Simulation summary

At the PBEsol on rescaled r2SCAN geometries level, a free-standing 0.65 nm thick (0001) film of Os in P63/mmc (3 atomic layers, with 7.7 Cl atoms/nm² adsorbed in an ordered layer on the top face) (remark: not checked against measurements; the adsorbed atoms are so close that they probably repel and overlap) shows an E_ads per Cl atom (vs. ½ Cl2, negative = exothermic, ZPE excluded) of -1.63 eV.